Simulation summary

Formula  Space group  System  Theory  Remark  Result
Ni6FeTi  P4/mmm  -  r2SCAN  -  average volume per atom 11 A^3/atom
YInO3  P63cm  -  HSE06  -  calculated smallest direct band-gap energy Eg,dir 3.91 eV; mass per unit volume 6.00 g cm⁻³; energy relative to competing phases 1 meV per atom
Na2GeS3  P21/c  -  HSE06  -  calculated energy band gap 3.6 eV
Ga2Sr3N4  Pnna  -  HSE06  -  formation energy per atom -0.6 eV/atom
ZrLu2O5  P-1  -  r2SCAN  -  calculated energy band gap 4.3 eV
RbNbSBr4  C2  -  DD-r2SCANH with spin-orbit coupling  -  excess of the smallest direct bandgap over the fundamental bandgap at the DD-r2SCANH level 0.12 eV
Pd5ZrSi  P4/mmm  -  r2SCAN  -  bulk modulus B 183 GPa
Co4ZrSc5  P4/mmm  -  r2SCAN  -  average volume per atom 18 A^3/atom
Cu2OsHf3  P-3m1  -  PBEsol  -  bulk modulus B 168 GPa
Sc4GeS3  I4/mmm  -  r2SCAN  100% if the elements aren't told apart  dominant facet family's share of the equilibrium crystal shape (ECS) area 68 %
HgAg2GeSe2S2  Pc  V_Ag^{0}  r2SCAN  -  net magnetic moment of the vacancy supercell relative to the pristine supercell 0.00 μ_B
Al2Ga2Co3  R-3m  -  r2SCAN, from the Fermi surface  -  average plasma frequency 3.09 eV